At the r²SCAN level, the (103) surface of iron palladium (space group P4/nmm, #129) shows an E$_{vac}$ − E$_{F}$ of 4.5 eV.
At the r²SCAN level, Mn$_{3}$Al$_{2}$Si$_{4}$ (space group I4/mmm, #139) (remark: the magnetic order is undecided) shows a largest atomic magnetic moment of 1.07 Bohr magnetons, a saturation magnetic polarisation J$_{s}$ of 0.11 T, a modulus of the electron spin polarization P(E$_{F}$) of 79 % and an E(lowest non-FM order) − E(FM) of 0.5 meV per magnetic atom.